gaseous OsOCl3⁺, triplet, cation of: trichlorooxoosmium / ωB97X-D3(BJ) / Os Hirshfeld charge 0.72 e / O Hirshfeld charge -0.08 e / Hirshfeld net atomic charge on each chlorine 0.12 e / spin population (Hirshfeld) of the osmium atom 1.10 / spin population (Hirshfeld) of the oxygen atom 0.20 / unpaired spin population on each chlorine from Hirshfeld analysis 0.23
gaseous OsCl4⁻, quartet, anion of: osmium tetrachloride / ωB97X-D3(BJ) / Os Hirshfeld charge 0.17 e / Hirshfeld net atomic charge on each chlorine -0.29 e / spin population (Hirshfeld) of the osmium atom 2.39 / unpaired spin population on each chlorine from Hirshfeld analysis 0.15
gaseous OsOF, name: fluorooxoosmium / ωB97X-D3(BJ) / Os Hirshfeld charge 0.42 e / O Hirshfeld charge -0.21 e / F Hirshfeld charge -0.21 e / spin population (Hirshfeld) of the osmium atom 0.95 / spin population (Hirshfeld) of the oxygen atom 0.05 / spin population (Hirshfeld) of the fluorine atom 0.01